r2SCAN ΔSCF on r2SCAN+rVV10 geometries gives a C atom (bonded to H, 2 C and Ru; one of 5 alike) of intact adsorbed RuCpEt(CO)2 on hydroxylated monoclinic HfO2(-111), with 2.3 terminal OH and 2.3 bridging OH per nm² (coverage 0.76 per nm²) (remark: not checked against measurements) a core-level C 1s binding-energy shift (relative to C bonded to H, 2 C and Ru in gaseous RuCpEt(CO)2) of -0.28 eV, an initial-state part of the C 1s shift (relative to C bonded to H, 2 C and Ru in gaseous RuCpEt(CO)2) of 0.59 eV and a final-state (screening) part of the C 1s shift (relative to C bonded to H, 2 C and Ru in gaseous RuCpEt(CO)2) of -0.87 eV.
HSE06 on r2SCAN geometries gives an O atom (bonded to 3 In and 1 Zn; 3.96 Å from the defect) at interstitial H (charge +1; as a hydroxyl; nearest metals Zn at 2.4 Å, In at 2.5 Å, Zn at 2.7 Å, In at 2.8 Å and Ga at 2.8 Å) in amorphous In-Ga-Zn oxide (In:Ga:Zn = 3:1:2) (remark: such values missed their lab check; a learned potential made the glass) a quadrupole coupling C_Q of ¹⁷O of 2.32 MHz.
r2SCAN+rVV10 gives one N2 molecule in amorphous-phase MgSiO3 (at one cell's bottleneck, in a ring of 3 Mg, 3 Si and 6 O atoms, centred 1.32 Å from the nearest atom of the undisturbed glass, closest contact N to Mg 2.33 Å, at the transition state) (remark: a learned potential made the glass; bonds of the glass change; a lower path may be missing; the top is approximate, as no saddle converged) a harmonic wavenumber of the guest with the glass held still (highest mode) of 2420 cm-1, a harmonic wavenumber of the guest with the glass held still (2nd highest mode) of 330 cm-1, a harmonic wavenumber of the guest with the glass held still (3rd highest mode) of 280 cm-1, a harmonic wavenumber of the guest with the glass held still (4th highest mode) of 230 cm-1 and a harmonic wavenumber of the guest with the glass held still (5th highest mode) of 160 cm-1.
r2SCAN molecular dynamics predicts that the recoil ejection of ZnCl from the surface of rearranged form of amorphous InGaZnO4 with OH, then modified (added HCl: 3.4 per nm²) (kick along the outward normal to the group ZnCl as a whole, which has 2 Zn-O bonds to the surface and whose Zn lies 1.08 Å below the highest atom, 1.16 nm² cell at 0 K) (remark: not checked against measurements; may be off, as the trajectory didn't conserve energy well; a learned potential made the glass; the threshold for a recoil of one of its atoms alone could be quite different) has a threshold recoil energy (at which the Zn leaves as ZnCl(OH)) of 4.98 eV.
HSE06 ΔSCF on HSE06+D3(BJ) geometries gives a Hf atom (bonded to 6 O at 2.05 to 2.23 Å; 2.4 Å from the defect's centre; 5.6 Å into the amorphous HfO2 from the interface) at an O vacancy (charge +2; 6.2 Å into the amorphous HfO2 from the interface) in a stack of monolayer WS2 capped with amorphous HfO2 (remark: atoms' shifts narrowly missed their lab check; one small model of the interface; includes a wider rearrangement of the stack; the frozen core made Hf's shifts 21% too large in test molecules) a core-level Hf 4f binding-energy shift (relative to the same atom without the defect) of 0.82 eV.
DFT (r2SCAN) predicts that an In atom (neighbours O at 2.13, 2.13, 2.15, 2.33 and 2.46 Å; nearest metal Ga at 2.93 Å; 1.96 Å from the defect) with the most spin in its sphere at an O vacancy (charge +1; the missing O was bonded to 2 In and 1 Ga; nearest metals In at 2.0 Å, Ga at 2.0 Å, In at 2.0 Å, In at 3.5 Å and In at 3.9 Å) in amorphous In-Ga oxide (In:Ga = 2:1) (remark: a learned potential made the glass; the structure isn't a minimum in HSE06; it may ionize in a larger cell; this form is never the stable one in HSE06) has a net s spin on the atom (in its PAW sphere) of 0.063 electrons, a net p spin on the atom (in its PAW sphere) of 0.040 electrons and a net d spin on the atom (in its PAW sphere) of 0.008 electrons.
PBEsol on HSE06 geometries gives a C-on-N substitution neighboring a C-on-N substitution in 2H-AlN (charge +1, spin 1/2, about Cs symmetry, nucleus: Al with 2 N at 1.82 Å and 2 C at 1.87 to 1.97 Å, 1.87 Å from the atom with the most spin) (remark: this charge is never the stable one; the isotropic part lacks core polarization) an isotropic ²⁷Al hyperfine coupling a of -12.1 MHz and an axial ²⁷Al hyperfine coupling b (A∥ = a + 2b) of -0.81 MHz.
DFT (r2SCAN) predicts that Si_Al defect near the interface between amorphous Al2O3 and the amorphous InGaZn4O7 beneath it (2.0 Å into the amorphous Al2O3 from interface 1, at a site bonded to 4 O, Fermi level at the VBM of amorphous InGaZn4O7, against Si and fcc Al) (remark: one site in one model; not converged with the cell's size; not checked against measurements) has a formation energy (charge +1) of -0.72 eV.
rev-vdW-DF2//r2SCAN+rVV10 gives the reaction GeH4(g) + H* → GeH3* + H2(g) (exchange with a surface group; the molecule's H atom bonds to the surface group's H atom, and the rest of the molecule stays on the surface) at a surface N atom on InN(000-1) surface with hydrogen adatoms (θ_H = 0.75 ML, cell area 1.30 nm²) (remark: not checked against measurements; the saddle covers only part of the step) an activation barrier (from the adsorbed state) of 0.99 eV, a transition-state energy (relative to the separated reactants) of 0.73 eV, a reverse barrier (from the adsorbed products) of 0.67 eV and an overall barrier (largest rise from any state to a later one, desorption included) of 0.99 eV.
HSE06-D3(BJ)//r2SCAN+rVV10 gives the etch step (*Ge)(*GeH)2Ge• + BCl3(g) → (*Ge)(*GeH)2GeCl + BCl2(g) (the dangling bond taking Cl from BCl3) on Ge(110), with one H on each top Ge atom (1.36 nm² cell) (remark: its k-points omit Γ, so the gap may be too wide) a lowest unoccupied level of the slab (after the step, with any gaseous product gone, relative to vacuum) of -2.91 eV.
HSE06 on r2SCAN geometries gives a Ga atom (bonded to 5 O; 3.40 Å from the defect) at an O vacancy holding one H (charge +1; as H on metal; the missing O was bonded to 4 Zn; nearest metals Zn at 1.7 Å, Zn at 2.0 Å, Zn at 2.2 Å, Zn at 2.7 Å and Zn at 3.2 Å) in amorphous Ga-Zn oxide (Ga:Zn = 1:2) (remark: such values missed their lab check; a learned potential made the glass) a quadrupole coupling C_Q of ⁷¹Ga of 23.6 MHz.
DFT (r2SCAN) predicts that a N-on-O substitution neighboring a H interstitial defect in rutile GeO2 (charge 0, Cs symmetry, local vibrational mode: the highest of 3, mainly a stretch of N-H) has an isotope shift of the harmonic wavenumber (D in place of the defect's H) of -923.1 cm-1, a harmonic H/D wavenumber ratio (D in place of the defect's H) of 1.371 and an isotope shift of the harmonic wavenumber (¹⁵N in place of ¹⁴N at the defect's N) of -7.0 cm-1.
DD-RSH-CAM predicts that a Sr-on-Pb substitution in B1 PbS has a distance from the Sr atom to its nearest neighbour, S (charge 0) of 2.95 Å and a displacement of the Sr atom from the lattice site (charge 0) of 0.00 Å.
PBE0-D3(BJ)/SMD//B3LYP-D4 gives aqueous Zr-O scission with the HF/H3O⁺ pair as the etchant (Zr(OH)3-OZr(OH)3 cluster for ZrO2) (with 3 extra waters treated explicitly, 1 mol L⁻¹ preassembled etchant, metal first coordinates the incoming group) (remark: this method missed its lab check; includes the metal's uptake of water; the metal may hold too few waters; forms with a further bridge, which can be much lower, were left out) a Gibbs energy of the first intermediate relative to the separated reactants (with the bond whole and a new group other than water on the metal, 25 °C) of -141.3 kJ/mol, a Gibbs energy of the second transition state relative to the separated reactants (2 H transfers, 25 °C) of -104.7 kJ/mol, a Gibbs energy of the second intermediate relative to the separated reactants (with the bond whole and a new group other than water on the metal, 25 °C) of -145.0 kJ/mol and a Gibbs energy of the third transition state relative to the separated reactants (Zr-O breaks, 25 °C) of -102.3 kJ/mol.
DFT (PBEsol) predicts that a monolayer of NbOI2-type TaOClI (Cl and I on alternate bridges, with the metals paired across Cl) (relaxed from a polar initial structure) (remark: not checked against measurements; it has no polar well) has a lattice constant along the metal-oxygen chain axis of 3.852 Å, a lattice constant along the halogen-bridged axis of 7.097 Å, a thickness between its outer atomic planes of 3.90 Å and a metal dimerization (long minus short metal-metal distance across the halogen bridges) of 1.283 Å.
harmonic transition-state theory on r2SCAN+rVV10//rev-vdW-DF2 gives the reaction Ir(Me-amd)(CO)2* → Ir(CO)2* + Me-amd* on Ir(111) precovered with 1.9 Me-amd per nm² (1.61 nm² cell, Me-amd: N,N'-dimethylacetamidinate) (remark: the same calculation in rev-vdW-DF2 missed its lab check on clean surfaces' barriers; DFT didn't follow the whole path; may be too fast, as any rise to the separated fragments isn't counted) a log10 of the forward rate constant in s⁻¹ (200 °C) of 10.3, a log10 of the forward rate constant in s⁻¹ (300 °C) of 11.0, a log10 of the forward rate constant in s⁻¹ (400 °C) of 11.5 and a log10 of the reaction probability per collision from the gas (300 °C, if the layer doesn't block it) of 0.0.